1. hexagonal N5 Nb2 Ta3 (space group P-6m2), neutral antisite Ta on the Nb sublattice (Ta_Nb), 40 atoms per supercell: r2SCAN+SOC electronic DOS in a window of about ±0.4 eV centered on the Fermi energy 0.063 states/eV per atom